Computed values

r2SCAN gives an In atom (bonded to 4 O and 1 H; to 5 O without the defect; 1.81 Å from the defect) at interstitial H (charge -1; as H on metal; nearest metals Zn at 1.7 Å, In at 1.8 Å, Zn at 2.9 Å, In at 3.2 Å and Ga at 3.3 Å) in low-density amorphous InGaZnO4 (4.75 g/cm³) (remark: such values missed their lab check, which had only other elements; a learned potential made the glass; usually not the lowest form at this charge) a ¹¹⁵In quadrupolar coupling constant C_Q of 233 MHz and a η_Q of 0.87.
RPBE//r2SCAN+rVV10 gives the reaction O-Sn(NMe2)3* → O-SnH(NMe2)2* + MeN=CH2 (β-hydride elimination; following O-H* + Sn(NMe2)4 → O-Sn(NMe2)3* + HNMe2; the grafted Sn is bonded to one O and one OH of the surface) on hydroxylated rutile SnO2(110) with terminal OH at 4.7 nm⁻² and bridging OH at 4.7 nm⁻² (1.29 nm² slab cell) (remark: not checked against measurements; a lower path may exist; other bonds change too; sensitive to the slab's thickness) an E_a (relative to the path's starting point) of 1.81 eV and a reverse activation barrier measured from the adsorbed final state of 1.13 eV.
r2SCAN on r2SCAN+rVV10 geometries gives a Si atom (in C3H9Si; bonded to 3 C, and to N of the surface) of reacted SiMe3Cl (split into C3H9Si (on N) and Cl (on Hf)) on aminated monoclinic HfO2(001) slab with 3.8 NH2 and 3.8 OH per nm², both in bridge sites (surface coverage 0.95 nm⁻²) (remark: the surface is metastable, as it has a lower form; other products may be lower) a Bader atomic charge q(Si) in the electronic ground state of 2.85 e, a q_Bader(Si) with the core hole (hole charge included) of 2.07 e and a Bader electrons gained by the adsorbate upon core-hole creation (overestimates the charge transfer) of 0.30.
ωB97X-D3(BJ) gives gaseous ReO2(NMe2)⁻ (doublet, anion of: (dimethylamido)dioxorhenium) a Hirshfeld charge on Re of 0.25 e, a Hirshfeld charge q(O) per atom of -0.46 e, a Hirshfeld partial charge of the N(CH3)2 ligand of -0.33 e, a Hirshfeld atomic spin population of rhenium of 0.83, a Hirshfeld N_α − N_β for each O atom of 0.04 and a spin population (Hirshfeld) on N(CH3)2 of 0.09.
a collision-limit estimate on ωB97M-V//PBE0-D3(BJ) predicts that the gas-phase reaction HfCl4(OH2) → HfCl4 + H2O (remark: not checked against measurements) has a log10 of the upper limit to the high-pressure-limit rate constant (s⁻¹) at 200 °C of 9.3, a log10 of the upper limit to the high-pressure-limit rate constant (s⁻¹) at 300 °C of 10.4 and a log10 of the upper limit to the high-pressure-limit rate constant (s⁻¹) at 400 °C of 11.2.
transition-state theory on optB88-vdW//r2SCAN+rVV10 gives the reaction SiMe3(NHSiMe3) → hmds* + H* (by N-H scission; SiMe3(NHSiMe3) = hexamethyldisilazane) on bare (110) face of tungsten (1.13 nm² slab cell, gas phase at 10 Pa) (remark: r2SCAN+rVV10 missed its lab check on sticking probabilities; with estimated vibrations) a common logarithm of the forward reaction rate coefficient (per second, from the adsorbed state) at 250 °C of 6.4.
B2GP-PLYP-D3(BJ)//ωB97X-D3(BJ) gives gaseous Mo(EtCp)2⁺ (quartet, cation of: bis(ethylcyclopentadienyl)molybdenum) an electronic energy of the S = 1/2 state relative to the S = 3/2 state of 0.09 eV.
ωB97M-V//r2SCAN+rVV10 with a CCSD(T) cluster correction predicts that the reaction GeH4(g) + Cl* → GeH3* + HCl(g) (exchange with a surface group; the two bonds swap partners) at a surface Ge atom on Cl-passivated Ge(110) (1.36 nm² slab cell) (remark: not checked against measurements; includes the strain of a crowded layer) has an activation barrier from the adsorbed state of 2.71 eV and an E_TS − E(separated reactants) of 2.50 eV.
binary-encounter-Bethe (BEB) theory on Hartree-Fock orbitals with an ωB97M-V threshold gives gaseous RuHCl3 (name: trichlorohydridoruthenium) (remark: not checked against measurements; Hartree-Fock's electronic state may differ from DFT's; a ground state's spin is unsure) a total electron ionization (EI) cross-section maximum of 14.0 Å² and a peak position of the electron-impact ionization cross section of 74 eV.
r2SCAN+rVV10//rev-vdW-DF2 predicts that RhO(CH2CHCHCH2)* dissociation into RhO* and CH2CHCHCH2* on Rh(111) (remark: the same calculation in rev-vdW-DF2 missed its lab check; close to its periodic image, so may depend on the cell's size; the slab's lower magnetic state isn't used) has a forward activation barrier from the adsorbed reactant of 0.52 eV.
RPBE//rev-vdW-DF2 gives CHNH* → CNH* + H* on the Si/Ti-terminated C54-TiSi2(131) surface (lattice parameters a < b < c) (remark: not checked against measurements) a ΔE_rxn (species adsorbed separately) of 0.58 eV.
RPBE//r2SCAN+rVV10 predicts that the etch step (*NH)(*O)2SiF + H2O(g) → (*O)2SiF(OH) + *NH2 (H2O breaking the Si-N back bond; NH in place of one of the site's O neighbours) on α-cristobalite SiO2(101) with 4.9 Q3 silanols per nm² (lateral cell area of 1.63 nm²) (remark: not checked against measurements) has a reactant adsorption energy before reaction (negative means binding) of -0.32 eV and a ΔE (separated reactants → product, best site) of 0.70 eV.
r2SCAN on r2SCAN+rVV10 geometries gives a surface Co atom (bonded to H and 9 Co, and to As of the adsorbate; 0.1 Å above the adsorbate-free surface's top heavy atom) beside reacted AsH3 (split into As (on Co) and 3 × H (on Co)) on adsorbate-free Co (0001) facet (surface coverage 1.19 nm⁻²) (remark: other products may be lower) a Bader atomic charge q(Co) in the electronic ground state of 0.09 e, a q_Bader(Co) with the core hole (hole charge included) of -0.03 e, a site-resolved Co spin moment in the electronic ground state of 1.68 Bohr magnetons and an on-site spin magnetic moment μ_s of Co (XPS final state, with core hole) of 0.30 Bohr magnetons.
DD-PBE0 + transition-state theory with r2SCAN prefactors gives oxygen vacancy in amorphous gallium–zinc oxide (Ga:Zn atomic ratio 5:1) (number of atoms: 174, sample index: 3) (remark: a learned potential made the glass; not checked against measurements; corrected for the glass's own relaxation) an activation energy of the defect diffusion coefficient, charge +2, 100–400 °C of 1.61 eV and a common logarithm of the pre-exponential diffusion constant D₀ in cm² s⁻¹, charge state +2, 100 to 400 °C of -0.8.
optB88-vdW//r2SCAN+rVV10 predicts that the reaction [C5H9O2]* + MoO2Cl2 → Cl* + [C5H9O2]MoO2Cl* at a full inhibitor layer of pivalic acid (bound by tBuCOOH + OH* → C5H9O2* + H2O; 3.6 per nm²) on amorphous Al2O3 with 7.2 OH per nm² (1.11 nm² cell) (remark: not checked against measurements; one patch of a glass that a learned potential made; the slab has a lower form) has a reaction energy from the separated reactants to the adsorbed products of 0.70 eV.
RPBE predicts that a Si dangling bond bonded to two Si atoms and one O atom near the SiO2/strained Si0.75Ge0.25(001) interface, Si0.75Ge0.25 at the in-plane lattice constant of Si (0.7 Å into the Si0.75Ge0.25 from interface 2, total charge 0, reaction: Si-H + H′2 → Si-H′ + HH′) (remark: one path at one site in one model; the same calculation in HSE06 missed its lab check) has an initial state (IS) energy with the noninteracting neutral passivated defect and H2 gas molecule as the reference of 1.11 eV and a TS energy vs. isolated neutral passivated site + H2(g) of 2.44 eV.